Calculated properties

Crystal, Space group, System, Theory, WF [eV], experimental value
fcc elemental cerium (1 1 1) surface, -, -, r²SCAN, 3.28, "Ce (fcc, Fm-3m): work function = 2.84 eV"
W2AlGeSi2 (0 1 0) surface, "Aem2, no. 39", -, r²SCAN, 4.23, -
Co2Ir3 (0001) surface, "P6_3/mmc, no. 194", -, r²SCAN, 5.35, -
MgRh2Ge2 (10-11) surface, "P-3m1, no. 164", -, r²SCAN, 4.20, -
ScVSi, P4/nmm, (001) surface, r²SCAN, 2.79, -
RbHf2N3 (0001) surface, "P-3m1, no. 164", -, r²SCAN, 1.66, -
HfZn (2 1 0) surface, "Pm-3m, no. 221", -, GGA-PBEsol, 4.11, -
ScPd (1 1 1) surface, "Pm-3m, no. 221", -, r²SCAN, 3.42, -
HfGeTe (0 0 1) surface, "P4/nmm, no. 129", -, GGA-PBEsol, 4.69, -
ThPdSn (1 0 0) surface, "F-43m, no. 216", -, r²SCAN, 3.56, -
Fe6Ga, R-3m, (10-14) surface, r²SCAN, 4.11, -
LaMgSn (1 1 2) surface, "Pnma, no. 62", -, r²SCAN, 3.42, -
Zr2Mn2FeAl (1 1 2) surface, "Cmcm, no. 63", -, r²SCAN, 3.51, -
MnFe2B (0 0 1) surface, "Pnma, no. 62", -, r²SCAN, 4.02, -
RhTe, P63/mmc, (10-10) surface, r²SCAN+rVV10, 4.79, -
ZrTaRu2 (1 1 1) surface, "Fm-3m, no. 225", -, r²SCAN+rVV10, 3.23, -
Ta4Nb3Te14 (2 0 -1) surface, "C2/m, no. 12", -, r²SCAN+rVV10, 5.00, -
Pt4CuAl (0 1 0) surface, "Cmmm, no. 65", -, GGA-PBEsol, 5.57, -
LuTe3 (lutetium tritelluride), "P2_1/m, no. 11", (0 0 1) surface plane, r²SCAN+D4, 6.19, -
Ti3Re2AuHg (0 0 1) surface, "P4/mmm, no. 123", -, r²SCAN, 4.34, -
Zn12As7Te2 (2 0 1) surface, "C2/m, no. 12", -, r²SCAN, 5.17, -
Cu2TaPdTe4, P-42m, (001) surface, r²SCAN, 4.85, -
ThAl3 (10-10) surface, "P6_3/mmc, no. 194", -, r²SCAN, 3.09, -
Zr4NiGe (1 1 1) surface, "I422, no. 97", nonmagnetic calculation, GGA-PBEsol, 3.80, -